Within PET-OMAD-S (machine-learned potential), MgAg2GeTe4 [I-42m] is found to have an enthalpy of formation of -0.20 eV atom⁻¹.

Within PET-OMat-S (machine-learned potential), IrCo3GeSi3 [R3] is found to have an enthalpy of formation of -0.48 eV atom⁻¹.

Within DFT-r2SCAN, AgSeF6 [Fm-3m] is found to have an enthalpy of formation of -1.55 eV atom⁻¹.

Within DFT-r2SCAN, copper gallium germanide (Cu2Ga2Ge) [P-3m1] is found to have an enthalpy of formation of 0.10 eV atom⁻¹.